Calculated properties

When W on Hf's site next to Y on Zr's site in HfZrO4 (Pc) (polar orthorhombic phase, Hf and Zr in alternate (001) planes, charge -1, spin 1, about C1 symmetry, nucleus: W with 7 O at 1.96 to 2.28 Å, part of the defect and with the most spin) is calculated with HSE (remark: transition-metal guests' couplings missed their lab check; much of the isotropic part may be the PAW potential's error; the PAW potential made test molecules' isotropic parts too large; the orbital term is left out, and may be large; the isotropic part lacks core polarization; in a test radical the isotropic part was over 25% off the all-electron value), the tungsten-183 principal hyperfine parameter of least magnitude is -159 MHz, the tungsten-183 principal hyperfine parameter (middle by magnitude) is -186 MHz and the ¹⁸³W principal hyperfine coupling constant of largest magnitude is -190 MHz.